formula & symmetry & case & functional & density of states within about 0.2 eV of the Fermi energy [states/eV per atom] & average v$_{F}$ [10⁵ m/s] \\
\hline
InTiGa$_{2}$ & P4/mmm & - & HSE03 & 0.533 & 5.736 \\
delta′-niobium nitride & P6$_{3}$/mmc & +1.5% uniaxial strain along [1-100], other dimensions held & MN15-L & 0.190 & 4.698 \\